First-principles data

r2SCAN molecular dynamics predicts that one impact of a neutral 50 eV Ar atom on chlorinated monoclinic HfO2(-111) (2.3 terminal Cl nm⁻², 6.9 bridging Cl nm⁻²) (projectile launched perpendicular to the surface, aimed to miss chlorine at height 1.1 Å by 0.48 Å and hafnium at depth 0.6 Å by 1.72 Å, 0 K substrate, negative depths lie above the highest host atom) (remark: one trajectory, not a mean) has a gain in potential energy (at 366.5 fs) of 19.13 eV.
r2SCAN molecular dynamics gives one impact of a neutral 50 eV Ar atom on bare Si(111), with adatoms and rest atoms (2×2) (incident at 0° to the surface normal, trajectory 1.28 Å and 1.35 Å from two Si atoms at 1.3 Å and 1.8 Å below the top respectively, 0 K slab, depth zero at the host's highest atom and increasing inward) (remark: one trajectory, not a mean) a gain in potential energy (at 0.8 fs) of -0.02 eV, a gain in potential energy (at 5 fs) of 0.10 eV, a gain in potential energy (at 9.2 fs) of 0.79 eV, a gain in potential energy (at 13.5 fs) of 3.32 eV, a gain in potential energy (at 17.9 fs) of 10.40 eV and a gain in potential energy (at 20.9 fs) of 14.89 eV.